Calculated properties

ordered InSb0.25P0.75 (P-43m, no. 215) by LDA (remark: doubtful; without LO-TO splitting) => maximum zone-center phonon frequency (no LO-TO splitting) 303 cm^-1